Simulation summary

At the r²SCAN level, the yttrium iridium platinum silicide Y₂IrPt₃Si₄ [P4̄m2] shows an electrons per atom (filled shells, Y 4d) of 2.2, a band centre from the Fermi level (filled shells, Y 4d) of -3.05 eV, an electrons per atom (filled shells, Ir 5d) of 8.1, a band centre from the Fermi level (filled shells, Ir 5d) of -3.70 eV, an electrons per atom (filled shells, Pt 5d) of 8.9 and a band centre from the Fermi level (filled shells, Pt 5d) of -4.93 eV. At the r²SCAN level, the Sr-Mg-Pt compound SrMg₅Pt₂ [Immm] shows a nearest neighbours (Mg–Pt) of 2.59 Å and a nearest neighbours (Sr–Pt) of 3.36 Å. According to r²SCAN, the ruthenium vanadium germanide Ru₂VGe [Fm3̄m] has a volume of 13.4 Å³ per atom. According to r²SCAN, KBi3O4Cl2 [Amm2] has a r2SCAN gap without the coupling of 2.98 eV.